DFT results

Within MACE-MPA-0 (machine-learned potential), In2Al5Sb7 (space group R3m, No. 160) is found to have a volume per atom of 31.6 Å^3/atom.
Within CAM-B3LYP, Li3AlGa2O6 (space group C2/m) is found to have a volume per atom of 8.5 Å^3/atom.
Within r2SCAN+rVV10, NbRu5 (space group P-62m, No. 189) is found to have a volume per atom of 14.1 Å^3/atom.
Within PBEsol, FrCs3Cl4 (space group Cmmm, No. 65) is found to have a volume per atom of 41.7 Å^3/atom.
CaGeF6 (space group Fm-3m, No. 225) was studied in SevenNet-0 (machine-learned potential), where its volume per atom equals 17.2 Å^3/atom.
Within HSE06, ScZr2MgN (space group P4/mmm) (+1.6% biaxial strain in the (001) plane) is found to have a volume per atom of 18.6 Å^3/atom.
ordered Si0.5Sn0.25Ge0.25 (space group Cc, No. 9) ([001] axis strained uniaxially by -1%) was studied in SevenNet-0 (machine-learned potential), where its volume per atom equals 24.4 Å^3/atom.
Within HSE06, Zr2N (space group I41/amd) is found to have a volume per atom of 16.2 Å^3/atom.
Within r2SCAN, ordered Mg0.25Cd0.75F2 (space group Immm, No. 71) is found to have a volume per atom of 14.1 Å^3/atom.
Within PET-OMAD-S (machine-learned potential), Ge7Si9 (space group R3m) is found to have a volume per atom of 21.1 Å^3/atom.
Within PBE0+SOC, BaSrTiTe2Se2 (space group P21) is found to have a volume per atom of 34.6 Å^3/atom.
Within MS0, CaAg2GeS4 (space group I222, No. 23) is found to have a volume per atom of 22.6 Å^3/atom.